SnSi3C2Ge2 (Fmm2), neutral antisite Ge on the Sn sublattice, 32-atom cell, μi = μi(pure element) by PET-MAD-S 1.6 (machine-learned potential) (remark: doubtful: it relaxed to a cell whose proportions differ from the given one's by over 8%) -> formation energy -0.2 eV
YZr3N4 (Pm-3m), neutral Y vacancy, 32-atom cell, from the pure elements by PBEsol (remark: doubtful) -> formation energy 4.2 eV